Computed values

crystal  symmetry  method  elastic constant C$_{44}$ [GPa]  elastic constant C$_{55}$ [GPa]  elastic constant C$_{66}$ [GPa]
CaAg$_{2}$GeS$_{4}$  No. 23  DFT (r2SCAN)  9.6  9.9  11.9